First-principles data

Ge₅C₃ (Pmm2) by GGA-PBE -> density of electronic states g(E) within roughly 0.4 eV on either side of the Fermi level 0.114 states/eV per atom